First-principles data

r2SCAN ΔSCF predicts that interstitial hydrogen next to a silicon vacancy defect in α-quartz SiO$_{2}$ (charge -3, atom: Si with 5 O at 1.63 to 1.84 Å, 1.8 Å from the defect) (remark: such values missed their lab check; the frozen core may make Si's shifts 10 to 20% too large) has a screening contribution to the Si 2p binding-energy shift with respect to the pristine crystal of -0.20 eV.